Compound, Space group, System, Method, Result
Mg2CdZn5Se8, R3m, "(0001) in-plane biaxial strain of -3%, no out-of-plane cell relaxation", PBE, hole effective mass (harmonic mean over directions) 0.439 mₑ; strain energy per atom 18.91 meV per atom; direction-averaged in-plane stress σip (positive for tension) -4.121 GPa
SrHfZn2Sb4, P4mm, at 2 GPa, PBE, lattice constant a 4.340 Å; unit-cell parameter c 10.41 Å; D_calc 7.485 g/cm^3; mean nearest-neighbor separation 2.936 Å; mean Zn-site bond distance (CN = 4) 2.796 Å